Within PBEsol+DMFT, Os2Rh5Cu (I4/mmm) (on the lattice of Fe2Rh5Cu) is found to have a calculated E_gap of 0.00 eV.
Within HSE06, Ti5TaSb2 (P-4m2) (+2% uniaxial strain along [001]) is found to have a calculated E_gap of 0.00 eV.